Simulation summary

Formula  Space group  Method  Remark  Result
GaHBr  Immm, #71  GAM  -  atomic volume 29.6 Å^3/atom
Ti2WCu6  P6/mmm, #191  MS2  -  atomic volume 12.8 Å^3/atom
GaAl2As3  C2221, #20  CAM-B3LYP  -  calculated bandgap energy 4.69 eV
RbYIn2F6  R3, #146  PET-OMat-S (machine-learned potential)  without LO-TO splitting  highest Γ-point phonon frequency 434 cm^-1